First-principles data

Within PBEsol, FeCaP2O7 (P-1, no. 2) is found to have a largest spin moment on one atom of 3.361 μB.